According to r²SCAN, Mg3PdCu (Cmcm) has a n(Pd 4d) per atom summed over filled states of 9.7, a mean energy of the filled palladium 4d states measured from the Fermi level of -3.30 eV, a n(Cu 3d) per atom summed over filled states of 9.9 and a mean energy of the filled copper 3d states measured from the Fermi level of -3.07 eV.

At the r²SCAN level, Zr2CoAs (Amm2) shows a plasma energy ħω_p of 1.71 eV, a Fermi velocity v_F (rms) of 2.14 ×10⁵ m/s, a ρ_0λ product of 38.9 ×10⁻¹⁶ Ω m², a lowest plasma frequency ω_p of 1.53 eV, a max. plasma freq. of 2.00 eV and a ρλ along the most favorable axis of 29.1 ×10⁻¹⁶ Ω m².

According to r²SCAN, Sc3PS2 (Immm) has a mean atoms-in-molecules (AIM) basin volume for Sc of 10.6 Å³, a mean atoms-in-molecules (AIM) basin volume for P of 26.6 Å³ and a mean atoms-in-molecules (AIM) basin volume for S of 25.0 Å³.

According to r²SCAN, Y2AgAu4Al3 (P-4m2) has a L* of 82, a redness (a*) of 4, a b* value of 25 and a chroma (C*_ab) of 25.

At the r²SCAN+rVV10 level, SrLa2Te4 (I-42d) shows a modulus of rigidity of 27.2 GPa, a Young's modulus E of 68.7 GPa, a Poisson ratio of 0.26, a density of 6.29 g cm⁻³, a bulk modulus of 48.3 GPa and a universal anisotropy index A^U of 0.30.

According to r²SCAN+rVV10, PtI2Cl2 (Cmmm) has a mean atoms-in-molecules (AIM) basin volume for Pt of 17.2 Å³, a mean atoms-in-molecules (AIM) basin volume for I of 33.4 Å³ and a mean atoms-in-molecules (AIM) basin volume for Cl of 27.5 Å³.

According to r²SCAN, WFePd6 (P4/mmm) has a Fermi-level DOS including spin-orbit effects of 0.52 per eV per atom.

According to r²SCAN, Ca4Au5Zn2 (P2/m) has a Fermi-level DOS including spin-orbit effects of 0.39 per eV per atom.